{"formula": "O on C's site with added H near the interface of nitrided SiO2 on the polar faces of 4H-SiC", "case": "d = 3.3 Å into 4H-SiC, interface 1, 4H-SiC (0001) (Si face)/nitrided SiO2", "xc": "HSE06 hybrid DFT", "remark": "one site in one model; not checked against measurements", "binding energy (positive if bound) relative to interstitial H 4.9 Å into the 4H-SiC (Fermi level at the VBM of 4H-SiC) [eV]": -0.78, "binding energy (positive if bound) relative to interstitial H 4.9 Å into the 4H-SiC (Fermi level at mid-gap of 4H-SiC) [eV]": 1.95, "binding energy (positive if bound) relative to interstitial H 4.9 Å into the 4H-SiC (Fermi level at the CBM of 4H-SiC) [eV]": 0.68}